Calculated properties

Calculations on Al on Zr's site next to W on Hf's site in HfZrO4 [Pc] (an ordered alloy, in its lowest form at each charge) with hybrid DFT (HSE06) (remark: the supercell may bias an open shell's anisotropy; not checked against measurements) yield an E_f(strained) − E_f(unstrained) for q = -1 at E_F = E_VBM, hydrostatic ΔV/V_0 = -1.5% of -105 meV, an E_f(strained) − E_f(unstrained) for q = -1 at E_F = E_VBM, hydrostatic ΔV/V_0 = +1.5% of 92 meV, a ΔE_form (-2% biaxial strain, (001) plane, q = -1, E_F at VBM) of -274 meV, a ΔE_form (+2% biaxial strain, (001) plane, q = -1, E_F at VBM) of 111 meV, a formation energy relative to the unstrained crystal at -1% strain under [100] uniaxial stress, charge -1, Fermi energy at the valence band edge of -28 meV and a formation energy relative to the unstrained crystal at +1% strain under [100] uniaxial stress, charge -1, Fermi energy at the valence band edge of 7 meV. With DFT (r2SCAN), we obtain for an H atom (neighbours Ga at 1.61 Å (which has 3 O), In at 2.07 Å (4 O); nearest O at 2.46 and 2.53 Å) at an O vacancy holding one H (charge 0; as H on metal; the missing O was bonded to 2 In and 2 Ga; nearest metals In at 1.8 Å, Ga at 2.1 Å, In at 2.5 Å, Ga at 2.9 Å and In at 3.0 Å) in amorphous In-Ga oxide (In:Ga = 2:1) (remark: not checked against measurements; a learned potential made the glass; it may ionize in a larger cell; this form is never the stable one in HSE06) a ¹H isotropic hyperfine coupling constant of 108 MHz, a principal value of A(¹H) with the smallest magnitude of 101 MHz, an intermediate-magnitude principal value of the ¹H hyperfine tensor of 104 MHz and a largest-magnitude principal value of the ¹H hyperfine tensor of 119 MHz. With r²SCAN+rVV10, we obtain for Al,H-codoped monoclinic Hf₀.₅Zr₀.₅O₂ (P21/c) with Al on 3.12% of cation sites and H on 1.56% of anion sites (fully relaxed Zr₁₆Hf₁₅AlO₆₃H supercell, one special quasi-random structure) (remark: not checked against measurements) an orientationally averaged ε_∞ of 4.69. Calculations on a Zn atom (bonded to 4 O; 3.17 Å from the defect) at an O vacancy with two H 3.4 and 5.8 Å away (charge +2; as one H on metal and a hydroxyl; the missing O was bonded to 2 Ga and 1 Zn; the metals nearest to the vacant site are Ga at 1.7 Å, Ga at 2.0 Å, Zn at 2.2 Å, Ga at 3.3 Å and Zn at 3.4 Å) in gallium zinc oxide (amorphous, 2 Ga per 1 Zn) with HSE06 on r²SCAN geometries (remark: such values missed their lab check; a learned potential made the glass; includes a lasting rearrangement of the glass; the sign means little, as η is near 1) yield a ⁶⁷Zn NMR quadrupolar coupling parameter C_Q of -31.2 MHz. With r²SCAN+rVV10, we obtain for the band of the Si-O stretch of OH bonded to Si (mixed with the bend of OH bonded to Si; motion of the slab's own bonds; the lower in wavenumber of 2 such; one mode per cell) at the reacting site before the step Ga-O-H* + HfCl4 → Ga-O-HfCl3* + HCl (earlier: GaMe3 binds at O-H and loses Me as CH4, then H2O replaces the grafted group's Me with OH, releasing CH4 (twice)) on OH-terminated α-cristobalite SiO₂(101) with 4.9 single Si-OH groups per nm² (slab model with a cell area of 1.6 nm²) an average length of the stretching bonds of 1.627 Å, a k_∥ (Cartesian, interatomic, along the bond) of 26.9 eV/Å² and a contrib. of named motion to band of 45 %. With DFT (r2SCAN), we obtain for V_Ge near the interface of SiO₂ on strain-relaxed Si₀.₂₅Ge₀.₇₅(001) (9.0 Å into Si₀.₂₅Ge₀.₇₅ from interface no. 2, site having 3 Ge and 1 Si atoms as bonding partners) (remark: one site in one model; shallow levels aren't counted; a nearby site is lower; a lower state of another sort isn't counted) a stable charge state q at E_F = E_V (Si₀.₂₅Ge₀.₇₅) of 0.00 e and a stable charge state for the Fermi level at the Si₀.₂₅Ge₀.₇₅ conduction band minimum of -2 e. Calculations on the gas-phase oxidative addition Ir(EtCp)(CO) + CH3OH → IrH(CH3O)(EtCp)(CO) with ωB97X-D3(BJ) yield an atomic charge of Ir in the first reactant from Hirshfeld population analysis of 0.02 e, a separation between the O and H atoms of the second reactant's reacting bond of 0.96 Å, a Mayer bond order (MBO) of the reactive O–H bond in the second reactant of 0.98 and a Hirshfeld charge at the O center of the second reactant of -0.26 e. With HSE06 (partly with r²SCAN force constants) + T-matrix and Boltzmann transport, we obtain for Ni replacing Al in zinc-blende aluminum arsenide (1×10^20 uncharged defects per cm³, each with 3 unpaired electrons) (remark: the same calculation in r2SCAN missed its lab check; leaves out scattering by the defect's spin or reorientation) a κ_ph at 300 K for a 20 nm phonon-boundary scattering length of 7.36 W/(m·K), a κ_ph at 300 K for a 100 nm phonon-boundary scattering length of 16.0 W/(m·K) and a κ_ph at 300 K for a 1000 nm phonon-boundary scattering length of 31.1 W/(m·K). With PBEsol on r²SCAN geometries, we obtain for vacancy-mediated Zn diffusion in molybdenum monocarbide (MoC) [P-6m2] (substitutional on the C site, paired with a C vacancy, chemical potentials limited by the elemental phases or spontaneous vacancy formation, competing compounds neglected) (remark: the same calculation in r2SCAN missed its lab check; diffusion in real samples may be far faster) an activation energy of diffusion with equilibrium vacancies, Mo-rich of 3.32 eV and an activation energy of diffusion with equilibrium vacancies, C-rich of 3.77 eV. Calculations on Ni on Ti's site in rutile TiO2 [P42/mnm] (net spin 0 μB at charge 0 and 1 μB at charge -1) with DD-r²SCAN (remark: the same atoms are lower as another defect; the spin is unsure; a lower electronic state was found; depends on the cell's size; from an extrapolated curve; such barriers missed their lab check, and real ones can be far lower) yield a classical barrier for electron capture at charge state 0 (configuration-coordinate diagram) of 1.05 eV. Calculations on H₂ on Si-terminated tetragonal WSi₂(112) at an initial Si adatom coverage of 12.1 × 10¹⁴ cm⁻² (periodic surface cell of 1.24 square nanometres) with rev-vdW-DF2 yield a hydrogen–hydrogen bond length in the adsorbate of 0.75 Å. With r²SCAN+rVV10, we obtain for a shorted MIM structure with VN(001) plates and a (001)-oriented P4mm PbZr₀.₅Ti₀.₅O₃ insulator (17 cation planes thick, ending in (Zr,Ti)O2, ordered alloy, rock-salt VN strained to fit the film, abrupt single-domain model, planes counted from the interface that the polarization points away from) (remark: not checked against measurements) an out-of-plane polar displacement of cations relative to anions in cation layer 13 of 0.33 Å, an out-of-plane polar displacement of cations relative to anions in cation layer 14 of 0.44 Å, an out-of-plane polar displacement of cations relative to anions in cation layer 15 of 0.30 Å, an out-of-plane polar displacement of cations relative to anions in cation layer 16 of 0.43 Å and an out-of-plane polar displacement of cations relative to anions in cation layer 17 of 0.16 Å. Calculations on an intermediate of the gas-phase ligand exchange Ru(CH2CHCH2)2(cod) + AlCl3 → Ru(CH2CHCH2)(cod)Cl + Al(CH2CHCH2)Cl2 (singlet, with both the old and the new bonds; cod: 1,5-cyclooctadiene) with ωB97X-D3(BJ) yield a scissile Ru–C bond distance of 2.40 Å, a Ru-C MBO (bond broken on reaction) of 0.83, a scissile Al–Cl bond distance of 2.25 Å, an Al-Cl MBO (bond broken on reaction) of 0.69, a d(Ru–Cl) for the bond formed by the reaction of 2.47 Å and a Mayer bond order of the Ru–Cl bond formed in the reaction of 0.55. With LAK on r²SCAN geometries, we obtain for an O atom (bonded to 1 In and 3 Zn; 3.47 Å from the defect) at an O vacancy (charge 0; the missing O was bonded to 4 Zn; nearest metals Zn at 1.6 Å, Zn at 1.8 Å, Zn at 1.9 Å, Zn at 2.1 Å and Zn at 3.5 Å) in amorphous In-Zn oxide (In:Zn = 1:3) (remark: such values missed their lab check; a learned potential made the glass) a ¹⁷O quadrupolar coupling constant C_Q of -1.72 MHz. With r²SCAN+rVV10, we obtain for a slab model of the orthorhombic Pca21 ZrO₂ (011) surface (free-standing, 10 cation layers) (bulk polarization along c, pristine surfaces) (remark: this method missed its lab check; it may have no barrier to the lower form; only metastable) a bulk-referenced out-of-plane strain between cation planes 1 and 2 (labeled from the face with positive bound polarization charge) of -1.7 %, a bulk-referenced out-of-plane strain between cation planes 2 and 3 (labeled from the face with positive bound polarization charge) of -1.6 %, a bulk-referenced out-of-plane strain between cation planes 3 and 4 (labeled from the face with positive bound polarization charge) of 0.0 %, a bulk-referenced out-of-plane strain between cation planes 4 and 5 (labeled from the face with positive bound polarization charge) of 2.3 %, a bulk-referenced out-of-plane strain between cation planes 5 and 6 (labeled from the face with positive bound polarization charge) of -0.8 % and a bulk-referenced out-of-plane strain between cation planes 6 and 7 (labeled from the face with positive bound polarization charge) of 4.5 %. With HISS, we obtain for a Si vacancy with added 2 H near the interface of nitrided SiO2 on 4H-SiC(11-20) (4H-SiC side, 2.2 Å from interface no. 1) (remark: one site in one model; a metastable level in HSE06; a broken-symmetry spin state; the same calculation in HSE06 missed its lab check) a defect level (+1/0) above E_V of 4H-SiC of 0.71 eV. With hybrid DFT (HSE06), we obtain for a V_As–F pair near the Al₂O₃/In₀.₅Ga₀.₅As(001) heterointerface, cation-terminated substrate (2.0 Å into In₀.₅Ga₀.₅As from interface 1 (cation-terminated top (001) face of In₀.₅Ga₀.₅As, in contact with Al₂O₃)) (remark: one site in one model) a spin-only total magnetic moment of the supercell, charge state 0 of 0.00 Bohr magnetons, a shortest interatomic distance from the F atom to a bonded neighbour, Ga, charge state 0 of 1.868 Å and an atomic charge of F in the intrinsic atomic orbital basis, charge state 0 of -0.53 e. With RPBE//r²SCAN+rVV10, we obtain for the reaction O(g) → O(surface) on Cl-terminated Ge(100)-(2×1) (one Cl on each dimer atom) after adsorption of 12.5 O per nm² (in-plane supercell area: 1.28 nm2) (remark: r2SCAN+rVV10 missed its lab check on metals; a rebuilt layer, which a real surface needn't reach) a ΔE_r averaged over coverage from 0 to this value of -4.95 eV. With PBE0-D3(BJ)/SMD//B3LYP-D4, we obtain for the wet-etch step in which aqueous HF₂⁻ and NH₄⁺ together break the Ge-Si bond of the SiGe model GeH₃-SiH₃ (adduct-free direct pathway, 1 M etchant as a preformed complex, 3 added explicit waters) (remark: this method missed its lab check; the change with temperature is unreliable; ωB97M-V's barriers for Ge and SiGe are far above those from measured etch rates) a common logarithm of the transition-state theory (TST) rate per bond per second with 1 molar pre-associated etchant at 80 °C of -12.4. Calculations on an isolated 0.71 nm thick (111) slab of gold (Au) [Fm-3m] (3 atomic planes, ordered array of 6.8 O adatoms per nm² on the upper surface, at 300 K, current flow in the [10-1] direction) with PBEsol + non-self-consistent spin-orbit coupling on rescaled r²SCAN geometries (remark: not checked against measurements; partly reconstructed from the ideal cut) yield a ballistic conductance per unit width at E − E_F = -0.2 eV of 4.17 G₀/nm, a ballistic conductance per unit width at E − E_F = -0.1 eV of 4.37 G₀/nm, a ballistic conductance per unit width at E − E_F = +0.1 eV of 4.68 G₀/nm and a ballistic conductance per unit width at E − E_F = +0.2 eV of 4.64 G₀/nm. With DFT (r2SCAN), we obtain for an In atom (with a share of the trapped electrons; neighbours O at 2.12, 2.14, 2.20 and 2.25 Å; H at 1.80 Å; nearest metal In at 3.10 Å; 1.8 Å from the defect) at an O vacancy with one H 2.6 Å away (charge -1; as H on metal; the missing O was bonded to 2 In and 1 Ga; the metals nearest to the vacant site are Ga at 1.6 Å, In at 1.9 Å, In at 2.0 Å, Ga at 3.6 Å and In at 3.7 Å) in indium gallium oxide (amorphous, 1 In per 1 Ga) (remark: a learned potential made the glass; metals trap two of the electrons, and in HSE06 such forms are almost never as stable as charge +1) a defect-induced increase in the s-electron population of the atom's sphere of 0.06. With HSE06 ΔSCF on r²SCAN+rVV10 geometries, we obtain for a surface Zn atom (bonded to 4 O; 2.6 Å below the adsorbate-free surface's top heavy atom) beside the adsorbed product of the step O-GaEt2* + H2O → O-GaEt(OH)* + C2H6 (earlier: GaEt3 binds at O-H and loses Et as C2H6) on a-InGaZnO₄ functionalized with OH at 6.9 groups/nm² (θ = 0.86 nm⁻²) (remark: its lab check passed, but had no case like this; one small patch, and a learned potential made the glass; the surface is metastable, as it has a lower form; its calibration, in a metal, may not carry over; the product may have lower forms) a binding energy E_b of the zinc 2p3/2 level with respect to the vacuum level of the surface without adsorbates (calibrated to one measured line) of 1026.33 eV. Calculations on a Ta interstitial defect in sapphire (aluminum oxide) (total magnetic moment 2 μB for q = +1 and 1 μB for q = 0) with DD-r²SCAN + one-dimensional multiphonon theory with HSE06 coupling (remark: from an extrapolated curve; other routes probably dominate; such values missed their lab check badly, and real capture can be far faster) yield a σ_n (direct multiphonon, 300 K, q = +1) of 4.7e-16 cm². Calculations on Ni(PF₃)* → Ni* + PF₃* on the Al-terminated (10-11) surface of Ni₂Al₃ with r²SCAN+rVV10//rev-vdW-DF2 (remark: the same calculation in rev-vdW-DF2 missed its lab check; the barrier may be too low, as DFT didn't follow the whole path; an earlier saddle may be higher) yield an activation barrier relative to the adsorbed reactant of 1.12 eV.